Simulation summary

[harmonic transition-state theory on RPBE//rev-vdW-DF2] loss of one Cl atom from adsorbed SiClI₃ to the surface, forming SiI₃* and Cl*, on Si-terminated NiSi₂(111) (remark: a lower path, on which other bonds change too, may exist; the reactant is unbound in this method, so this means little): log10(kf/s⁻¹) at 200 °C = 6.0, log10(kf/s⁻¹) at 300 °C = 7.3, log10(kf/s⁻¹) at 400 °C = 8.2
[harmonic transition-state theory on r2SCAN+rVV10//rev-vdW-DF2] the reaction Ir(MeCp)(chd)* → Ir(MeCp)* + chd* on Ir(211), chd: 1,3-cyclohexadiene (remark: the same calculation in rev-vdW-DF2 missed its lab check on barriers; DFT didn't follow the whole path; an earlier saddle may be higher): log10(kf/s⁻¹) at 200 °C = 7.6, log10(kf/s⁻¹) at 300 °C = 8.6, log10(kf/s⁻¹) at 400 °C = 9.2, log10 of the reverse reaction rate per site in s⁻¹ at unit coverages and 300 °C = -6.1, common logarithm of the reaction probability per molecule striking the surface from the gas at 300 °C = 0.0
[harmonic transition-state theory on RPBE//rev-vdW-DF2] reaction Ru(EtCp)2* → Ru(cyclo[C(CH2CH3)CCHCHCH])(EtCp)* + H* on Ru(10-15) (remark: the barrier may be too low, as DFT didn't follow the whole path; the reactant is unbound in this method, so this means little): log10(kf/s⁻¹) at 200 °C = 12.7, log10(kf/s⁻¹) at 300 °C = 12.7, log10(kf/s⁻¹) at 400 °C = 12.7
[harmonic transition-state theory on r2SCAN+rVV10//rev-vdW-DF2] CH₂CH* → C₂H₂* + H* step on ruthenium/silicon-terminated CsCl-type RuSi(110) (remark: the same calculation in rev-vdW-DF2 missed its lab check on barriers): log10(kf/s⁻¹) at 200 °C = 4.1, log10(kf/s⁻¹) at 300 °C = 5.7, log10(kf/s⁻¹) at 400 °C = 6.8, log10 of the reverse reaction rate per site in s⁻¹ at unit coverages and 300 °C = 9.1
[harmonic transition-state theory on optB88-vdW//rev-vdW-DF2] the reaction HI* → H* + I* on Mo(110) precovered with 10.7 O per nm², 1.12 nm² cell (remark: the same calculation in rev-vdW-DF2 missed its lab check on clean surfaces' barriers; the layer has a lower arrangement that the search missed; the saddle is mainly another motion than the bond's breaking): log10(kf/s⁻¹) at 200 °C = 10.0, log10(kf/s⁻¹) at 300 °C = 10.5, log10(kf/s⁻¹) at 400 °C = 10.9
[harmonic transition-state theory on r2SCAN+rVV10//rev-vdW-DF2] conversion of AlF* + H* to Al* + HF* over the tungsten (110) surface (remark: the same calculation in rev-vdW-DF2 missed its lab check on barriers): 200 °C forward rate constant per site at unit coverages, log10(k/s⁻¹) = -16.3, 300 °C forward rate constant per site at unit coverages, log10(k/s⁻¹) = -11.0, 400 °C forward rate constant per site at unit coverages, log10(k/s⁻¹) = -7.3, log10 of the reverse reaction rate per site in s⁻¹ at unit coverages and 300 °C = 11.3
[harmonic transition-state theory on rev-vdW-DF2] the reaction Ni(CO)4* → Ni(CO)3* + CO* on Al/Ni-terminated NiAl(110) precovered with 4.3 C2H5 per nm², 0.94 nm² cell (remark: this method missed its lab check on clean surfaces' barriers; the layer rearranges into a higher form than its reference, and a lower one may exist; may be too fast, as any rise to the separated fragments isn't counted): log10(kf/s⁻¹) at 200 °C = 3.3, log10(kf/s⁻¹) at 300 °C = 4.5, log10(kf/s⁻¹) at 400 °C = 5.4, common logarithm of the reaction probability per surface collision from the gas phase at 300 °C, layer blocking not included = -9.5
[harmonic transition-state theory on r2SCAN+rVV10//rev-vdW-DF2] the reaction Ti(C2H5)CpCl2* → Ti(C2H4)CpCl2* + H* on Al-terminated Al3Ti(110) (remark: the same calculation in rev-vdW-DF2 missed its lab check on barriers; a bond is so stretched that an adsorbate may be little more than its pieces; may include the slab's own magnetism; the barrier may be too low, as DFT didn't follow the whole path; the barrier may be far too high, as the path may not begin at the reactant's lowest pose): log10(kf/s⁻¹) at 200 °C = 3.5, log10(kf/s⁻¹) at 300 °C = 5.0, log10(kf/s⁻¹) at 400 °C = 6.2
[harmonic transition-state theory on optB88-vdW//rev-vdW-DF2] surface reaction AlF₂I_ads → AlFI_ads + F_ads on IrAl(110), Al/Ir termination (remark: the same calculation in rev-vdW-DF2 missed its lab check on barriers; a pose with a barely broken bond is lower): log10(kf/s⁻¹) at 200 °C = 2.0, log10(kf/s⁻¹) at 300 °C = 3.8, log10(kf/s⁻¹) at 400 °C = 5.2
[harmonic transition-state theory on r2SCAN+rVV10//rev-vdW-DF2] reaction RhCl3* + Si* → RhCl2* + SiCl* on Si-terminated MnP-type RhSi(011) (axes b < a < c) (remark: the same calculation in rev-vdW-DF2 missed its lab check on barriers; the saddle has no imaginary mode on a rigid slab; the barrier may be too low, as DFT didn't follow the whole path): 200 °C forward rate constant per site at unit coverages, log10(k/s⁻¹) = 9.8, 300 °C forward rate constant per site at unit coverages, log10(k/s⁻¹) = 10.3, 400 °C forward rate constant per site at unit coverages, log10(k/s⁻¹) = 10.6, log10 of the reverse reaction rate per site in s⁻¹ at unit coverages and 300 °C = 5.4
[harmonic transition-state theory on r2SCAN+rVV10//rev-vdW-DF2] fragmentation of surface-bound RuCl(CO) into RuCl and CO adsorbates on Al-terminated RuAl(100) after preadsorption of 5.6 × 10¹⁴ C atoms/cm², 1.07 nm² cell (remark: the same calculation in rev-vdW-DF2 missed its lab check on clean surfaces' barriers; the surface itself rearranges; the layer rearranges into a higher form than its reference, and a lower one may exist; the barrier may be too high, as the path starts above the reactants' lowest state; the barrier may be too low, as DFT didn't follow the whole path): log10(kf/s⁻¹) at 200 °C = -4.7, log10(kf/s⁻¹) at 300 °C = -1.7, log10(kf/s⁻¹) at 400 °C = 0.4, log10 of the reverse reaction rate per site in s⁻¹ at unit coverages and 300 °C = -0.6
[harmonic transition-state theory on r2SCAN+rVV10//rev-vdW-DF2] the reaction CH3NHC* → CH3NC* + H* on Rh(111) (remark: the same calculation in rev-vdW-DF2 missed its lab check on barriers; the slab's lower magnetic state isn't used): log10(kf/s⁻¹) at 200 °C = 0.6, log10(kf/s⁻¹) at 300 °C = 2.7, log10(kf/s⁻¹) at 400 °C = 4.2, log10 of the reverse reaction rate per site in s⁻¹ at unit coverages and 300 °C = 3.4
[harmonic transition-state theory on rev-vdW-DF2] reaction ScCp3* → ScCp2* + (Cp)* on Al/Sc-terminated Al3Sc(111) (remark: this method missed its lab check on barriers; no saddle, as the path falls straight to the products): log10(kf/s⁻¹) at 200 °C = 11.6, log10(kf/s⁻¹) at 300 °C = 11.7, log10(kf/s⁻¹) at 400 °C = 11.8, log10 of the reverse reaction rate per site in s⁻¹ at unit coverages and 300 °C = 3.6, common logarithm of the reaction probability per molecule striking the surface from the gas at 300 °C = 0.0
[harmonic transition-state theory on rev-vdW-DF2] reaction SiHI3* → SiHI2* + I* on Si-terminated ZrSi2(021) (axes c < a < b) (remark: this method missed its lab check on barriers; no saddle, as the path falls straight to the products): log10(kf/s⁻¹) at 200 °C = 11.4, log10(kf/s⁻¹) at 300 °C = 11.6, log10(kf/s⁻¹) at 400 °C = 11.7, log10 of the reverse reaction rate per site in s⁻¹ at unit coverages and 300 °C = -3.6, common logarithm of the reaction probability per molecule striking the surface from the gas at 300 °C = 0.0
[harmonic transition-state theory on optB88-vdW//rev-vdW-DF2] the reaction acac* → CH3C(O)CHC(CH2)O* + H* on Al-terminated θ-CuAl2(001), acac: acetylacetonate (remark: the same calculation in rev-vdW-DF2 missed its lab check on barriers; the surface itself rearranges): log10(kf/s⁻¹) at 200 °C = 2.8, log10(kf/s⁻¹) at 300 °C = 4.5, log10(kf/s⁻¹) at 400 °C = 5.7, log10 of the reverse reaction rate per site in s⁻¹ at unit coverages and 300 °C = 3.3
[harmonic transition-state theory on rev-vdW-DF2] CH₂CN(ads) → CH₂(ads) + CN(ads) on mixed-terminated (Ni/Si) NiSi(111) (remark: this method missed its lab check on barriers): log10(kf/s⁻¹) at 200 °C = -7.4, log10(kf/s⁻¹) at 300 °C = -3.8, log10(kf/s⁻¹) at 400 °C = -1.3, log10 of the reverse reaction rate per site in s⁻¹ at unit coverages and 300 °C = -1.2